DFT results

crystal & space group & functional & result \\
\hline
LaAgIn3 & C2/m, monoclinic & r2SCAN & n(In 5s) per atom summed over filled states 1.2; mean energy of the filled indium 5s states measured from the Fermi level -5.33 eV; n(In 5p) per atom summed over filled states 2.0; mean energy of the filled indium 5p states measured from the Fermi level -2.87 eV \\
Mg5InGa & P4/mmm, tetragonal & r2SCAN & mean Bader charge on magnesium atoms 1.11 e; mean Bader charge on indium atoms -2.46 e; mean Bader charge on gallium atoms -3.10 e \\
HfMnAs2 & P-6m2 & r2SCAN & Hf 5d contribution to N(E_F) in states per eV per Hf atom 0.70; Mn 3d contribution to N(E_F) in states per eV per Mn atom 0.46; As 4s contribution to N(E_F) in states per eV per As atom 0.023; As 4p contribution to N(E_F) in states per eV per As atom 0.28 \\
MgZrIrPt & F-43m, cubic & r2SCAN & n(Zr 4d) per atom summed over filled states 3.1; mean energy of the filled zirconium 4d states measured from the Fermi level -3.47 eV; n(Ir 5d) per atom summed over filled states 8.2; mean energy of the filled iridium 5d states measured from the Fermi level -2.93 eV; n(Pt 5d) per atom summed over filled states 9.1; mean energy of the filled platinum 5d states measured from the Fermi level -3.99 eV \\
La2NiAs & Cmcm, orthorhombic & r2SCAN+rVV10 & n(As 4s) per atom summed over filled states 1.4; mean energy of the filled arsenic 4s states measured from the Fermi level -10.28 eV; n(As 4p) per atom summed over filled states 3.7; mean energy of the filled arsenic 4p states measured from the Fermi level -2.39 eV \\
Tl2PbCr2O8 & R-3m & r2SCAN & ΔE_f -1.65 eV/atom \\
NaCuPaSe3 & Cmcm & r2SCAN shifted to the HSE06 gap & refractive index along the a axis at 589 nm 2.71; n_b(589 nm) 2.43; n_c(589 nm) 2.75 \\
Sr3Hg2 & P4/mbm, tetragonal & r2SCAN & volume 36.4 A^3/atom \\
K3NdHo2Te6 & C2/m & r2SCAN+rVV10 & m_e* along b 0.41 mₑ; effective electron mass in the a direction 0.42 mₑ; m_e* (⊥ ab) 0.73 mₑ \\
ordered Rb0.5Na0.5RuO4 & P2/c, monoclinic & r2SCAN & conduction-band effective mass 7.80 mₑ \\
FeSi-type ZrSb & - & r2SCAN & bulk modulus B 110 GPa \\
Sr2Au3Sn5 & Ibam & r2SCAN & ω_p 4.09 eV; RMS Fermi velocity 6.97 ×10⁵ m/s; ρ_0λ product 22.2 ×10⁻¹⁶ Ω m²; lowest plasma frequency ω_p 3.24 eV; largest principal plasma frequency 4.53 eV; product of bulk resistivity and mean free path (ρ_0λ) along the optimal axis 17.7 ×10⁻¹⁶ Ω m² \\
NiIr6Ga5 & Immm, orthorhombic & r2SCAN & product of resistivity and electron mean free path along the least favourable axis 31.8 ×10⁻¹⁶ Ω m²; current spin polarization 64 % \\
Co5Ni2 & C2/m, monoclinic & r2SCAN & elastic stiffness constant C11 363 GPa; elastic stiffness constant C12 182 GPa; elastic stiffness constant C13 115 GPa; elastic stiffness constant C22 287 GPa; elastic stiffness constant C23 189 GPa; elastic stiffness constant C33 363 GPa \\
C16H12F2N2O & P-1, triclinic & HSE06 & calculated E_gap 2.89 eV \\
Na2Mn2SnS6 & C2/m, monoclinic & r2SCAN & NN Mn–S separation 2.36 angstrom; NN Sn–S separation 2.51 angstrom; NN Na–S separation 2.81 angstrom \\